According to PBE0-D3(BJ), the gas-phase reaction Hf(NMe2)3(OAc) → Hf(NMe2)3 + OAc has a shortest Hf-O distance to the leaving group in the reactant geometry of 2.223 Å, a d$_{max}$(Hf-O) to the leaving ligand in the reactant of 2.242 Å, a total Wiberg-Mayer bond index to the leaving ligand of 0.78, a Bader charge of the leaving ligand in the reactant of -0.75 e and an electronic dissociation energy to unrelaxed fragments of 589 kJ mol⁻¹.